{"compound": "a-SiO2 terminated by OH at an areal density of 4.1 nm⁻²", "system": "loss peak (mostly the O-H stretch of OH bonded to Si) in the infrared difference spectrum (after less before, reacting groups only, field normal to the surface, 20 cm-1 line width) of the step O-H* + O-MoCl4* → (O)2MoCl3* + HCl (earlier: MoCl5 binds at O-H and loses Cl as HCl), lateral cell size 1.5 nm²", "method": "r2SCAN+rVV10", "remark": "such values missed their lab check in r2SCAN+rVV10; one small patch, and a learned potential made the glass; the product may have lower forms", "harmonic vibrational frequency [1/cm]": 3807}
{"compound": "otherwise hydrogen-saturated 2×1 silicon (001) surface", "system": "band of the symmetric Sn-H stretch of SnH3 bonded to Ge (one mode per cell) at the reacting site after the step SnH4(g) → SnH3* + H* (at the two atoms of one dimer (bare Ge and bare Ge)), lateral cell size 2.4 nm²", "method": "rev-vdW-DF2", "remark": "the product may have lower forms", "harmonic vibrational frequency [1/cm]": 1818}